{"compound": "tetragonal AlW₄Ta₅", "space_group": "P4/mmm, #123", "method": "DFT-PBEsol", "density of electronic states g(E) within roughly 0.2 eV on either side of the Fermi level [states/eV per atom]": 0.526, "shear modulus (VRH average) [GPa]": 87.83, "Young's modulus E in the Hill approximation [GPa]": 234.6, "C11 [GPa]": 359.4, "C12 [GPa]": 196.2, "C13 [GPa]": 165.5}